Simulation summary

| formula | case | method | remark | core-level O 1s binding energy (from the vacuum level of the adsorbate-free surface, calibrated to one measured line) [eV] | core-level O 1s binding-energy shift (relative to the substrate's own line) [eV] |
|---|---|---|---|---|---|
| (101) surface of α-cristobalite SiO2 bearing 2.4 trimethylsiloxy and 2.4 OH groups per square nanometer | O atom (in C2H4O2; bonded to H and C) of reacted acetic acid (turned into C3H7O2 (with CH3 from the slab, on Si)), θ = 0.61 nm⁻² | HSE06 ΔSCF on r2SCAN+rVV10 geometries | its lab check passed, but had no case like this; one of several forms of this termination; other products may be lower | 537.54 | 0.31 |